When substitutional Ti–V_Ni pair diffusion along the Σ3 (111)[1-10] symmetric tilt grain boundary in CsCl-type NiAl is calculated with r²SCAN (remark: not checked against measurements; the defect's lowest form includes an antisite, and might come apart), the energy change on moving the defect from bulk NiAl to the boundary (negative if energetically favourable) is -1.27 eV. When diffusion of the interstitial O along the coincidence interface of NiAl(110) with two sheets of graphene (near-coincidence match of 9:20 surface cells, in-plane rotation 30°, misfit accommodated by straining graphene 0.8% and -1.2%) is calculated with rev-vdW-DF2 (remark: the same calculation in r2SCAN missed its lab check; an idealized interface), the energy change on moving the defect from bulk NiAl to the boundary (negative if energetically favourable) is -2.29 eV.